DFT results

Task: estimate the PBEsol, with the gap widened to HSE06's result for beryllium imide (BeNH) (P4/nmm) (carriers: electrons).
Answer: optical dielectric constant ε∞ with the gap opened to match HSE06 3.1 and static dielectric constant with the band gap corrected to the HSE06 value 5.3